DFT results

With phonons at Γ and the response to a field (r2SCAN+rVV10), we obtain for As₂Te₂Se [P2₁/c, #14] (temperature: 600, bands: hse06, carriers: electrons, doping: 19) a zero-frequency dielectric constant ε(0) given to AMSET of 15.4 and an effective polar optical phonon energy of 12 meV.
With strained cells' levels (r2SCAN, without spin-orbit coupling), we obtain for Sc₂TeS₂ [Immm, #71] (temperature: 300, bands: hse06, carriers: electrons, doping: 19) a deformation potential constant E1 for electrons of 3.6 eV.